Computed values

Co3ZnTe4O12 in P-1, No. 2 was studied in DFT-PBEsol (remark: not the ground state), where its polycrystalline shear modulus in the Voigt-Reuss-Hill approximation equals 52.54 GPa, its VRH-averaged elastic modulus E equals 136.6 GPa, its highest phonon frequency at q = 0 for the cell used in the calculation equals 640.1 cm^-1, its highest spin moment of any atom equals 2.499 μB, its formation energy referenced to the Pnma phases of CoTeO3 and ZnTeO3 equals 1.783 meV per atom and its Poisson's ratio ν_H in the Hill approximation equals 0.300.
Within SevenNet-l3i5 (machine-learned potential), TiZrGe in P-62m, No. 189 is found to have a polycrystalline shear modulus in the Voigt-Reuss-Hill approximation of 33.54 GPa, a VRH-averaged elastic modulus E of 91.91 GPa, a c11 of 158.3 GPa, a c12 of 116.9 GPa, a c13 of 92.72 GPa and a c33 of 145.9 GPa.